Calculated properties

initially bare Si₀.₅Ge₀.₅(100)-p(2×2) with buckled dimers after adsorption of 4.9 H per nm², 1.23 nm² cell | r2SCAN+rVV10 (remark: one random arrangement of the alloy) | broken back-bond count per simulation cell 0